Calculated properties

[r2SCAN] TaN (P-62m), He trapped at a vacancy of N, He next to 3 Ta and 1 N, including the vacancy's formation, He taken from He gas, removed N referred to the pure element (remark: not checked against measurements): solution energy without ZPE correction = 7.57 eV, ZPE-corrected solution energy = 7.69 eV